First-principles data

compound	system	method	remark	result
unmodified WO3(001) in the monoclinic phase	ordered monolayer of the phosphonic acid C11H25O3P (R-PO(OH)2 → RPO3H* + H*, R = undecyl, H* on a surface anion), 3.69 molecules per nm², 2 per cell	rev-vdW-DF2	not checked against measurements; protons moved, so the layer isn't quite the equation's product	reaction energy per molecule relative to the uncoated surface and gas-phase molecules (negative = favorable) -2.73 eV; ΔE_rxn per unit area (vs uncoated surface + gas, negative if exothermic) -10.1 eV/nm²
(110) face of bare tungsten	ordered monolayer of the phosphonic acid C12H11O3P (R-PO(OH)2 → RPO3H* + ½ H2, R = biphenyl-4-yl), 4.72 molecules per nm², 2 per cell	r2SCAN+rVV10 on rev-vdW-DF2 geometries	not checked against measurements	reaction energy per molecule relative to the uncoated surface and gas-phase molecules (negative = favorable) -3.86 eV; work function of the bare surface 5.01 eV
pristine α-Al2O3(0001)	ordered monolayer of the sulfonic acid C10H5F17O3S (R-SO3H → RSO3* + H*, R = 1H,1H,2H,2H-perfluorodecyl, H* on a surface anion), 2.04 molecules per nm², 2 per cell	BEEF-vdW on rev-vdW-DF2 geometries	not checked against measurements; a surface atom has sunk, which raises the work function, and another form may be as low	reaction energy per molecule relative to the uncoated surface and gas-phase molecules (negative = favorable) -3.46 eV
bare (111)-oriented Cu2O surface	ordered monolayer of the carboxylic acid C12H24O3 (R-COOH → RCOO* + H*, R = 11-hydroxyundecyl, H* on a surface anion), 3.23 molecules per nm², 1 per cell	optB88-vdW on rev-vdW-DF2 geometries	not checked against measurements; a non-stoichiometric surface may be more stable; protons moved, so the layer isn't quite the equation's product; includes a rearrangement of the surface	reaction energy per molecule relative to the uncoated surface and gas-phase molecules (negative = favorable) -2.87 eV
bare Cu(111)	ordered monolayer of the carboxylic acid C9H18O2 (R-COOH → RCOO* + ½ H2, R = octyl), 4.55 molecules per nm², 1 per cell	optB88-vdW on rev-vdW-DF2 geometries	not checked against measurements	reaction energy per molecule relative to the uncoated surface and gas-phase molecules (negative = favorable) -1.60 eV
H-terminated Si(111) (one H per surface Si atom)	ordered monolayer of the alkene C14H28 (Si-H* + R-CH=CH2 → Si-CH2CH2R*, R = dodecyl), 5.21 molecules per nm², 2 per cell	rev-vdW-DF2	not checked against measurements	reaction energy per molecule relative to the uncoated surface and gas-phase molecules (negative = favorable) -1.70 eV; ΔE_rxn per unit area (vs uncoated surface + gas, negative if exothermic) -8.9 eV/nm²
(0001) face of bare cobalt	ordered monolayer of the sulfonic acid C18H38O3S (R-SO3H → RSO3* + ½ H2, R = octadecyl), 3.81 molecules per nm², 1 per cell	optB88-vdW on rev-vdW-DF2 geometries	not checked against measurements	reaction energy per molecule relative to the uncoated surface and gas-phase molecules (negative = favorable) -3.39 eV
bare Ru(0001)	ordered monolayer of the phosphonic acid C11H26NO3P (R-PO(OH)2 → RPO3H* + ½ H2, R = 11-aminoundecyl), 3.17 molecules per nm², 1 per cell	optB88-vdW on rev-vdW-DF2 geometries	not checked against measurements	reaction energy per molecule relative to the uncoated surface and gas-phase molecules (negative = favorable) -3.34 eV